{"formula": "ordered Sn0.5Ge0.5", "sg": "P63/mmc", "case": "(10-10) face, H-terminated 11.2 Å slab", "xc": "MACE-MPA-0 (machine-learned potential)", "surface energy referenced to the bulk and molecular H2 [J/m2]": 0.325}
{"formula": "MgCdHgTe3", "sg": "Cm", "xc": "r²SCAN", "electron effective mass [m0]": 0.10}
{"formula": "Mn2Cr3FeO8", "sg": "R-3m", "xc": "TASK", "highest spin magnetic moment among all atomic sites [μB]": 4.468}
{"formula": "Cu2HfSSe2", "sg": "P-1", "xc": "r²SCAN", "cell parameter a [Å]": 3.823, "b lattice parameter [Å]": 6.795, "c-axis lattice parameter [Å]": 9.589}
{"formula": "Ba3Se2Po", "sg": "P-3m1", "case": "neutral barium vacancy defect (next to 6 Se), 24-atom supercell, referenced to the pure elements", "xc": "HSE", "remark": "doubtful: it includes the strain energy of another functional's geometry", "ΔEf [eV]": 6.95}
{"formula": "Zn25Fe2Se27", "sg": "I-4m2", "case": "middle dopant pair", "xc": "MACE-MPA-0 (machine-learned potential)", "remark": "doubtful: the cells may differ in a second way, such as a distortion that only some of them made, so their differences needn't come from the stated change", "defect pairing energy (negative when pairing is favourable) [eV]": 0.007}
{"formula": "ScTiCu4Al2", "sg": "I41/amd", "case": "(1 1 0) face, 6.4 Å thick layer", "xc": "HSE", "D(E) averaged from about 0.2 eV below to about 0.2 eV above EF [states/eV per atom]": 0.372}
{"formula": "ordered Hf0.5Ti0.5N", "sg": "P-3m1", "case": "(10-10) face, 8.9 Å thick layer", "xc": "r²SCAN", "D(E) averaged from about 0.2 eV below to about 0.2 eV above EF [states/eV per atom]": 0.343}